Calculated properties

| formula | space group | functional | result |
|---|---|---|---|
| LiTiMoS4 | No. 74 | r²SCAN | G-modulus 23 GPa; elastic modulus 61 GPa |
| BaLa5Ir3 | No. 12 | r²SCAN | maximum local magnetic moment 0.17 μB; magnetic polarization J 0.00 T; spin polarization ratio at the Fermi energy (absolute value) 0.00 %; energy gain of the FM state over the most stable alternative spin configuration -5 meV per magnetic atom |
| Sc2SnGe | No. 194 | r²SCAN | mass per unit volume 4.88 g/cm³; energy above the lowest-energy combination of other phases 153 meV atom⁻¹; atomisation energy per atom 4.44 eV atom⁻¹; density of states at the Fermi energy 0.43 per eV per atom |
| InAl4As5 | C2 | r²SCAN+rVV10 | E_form -0.56 eV atom⁻¹ |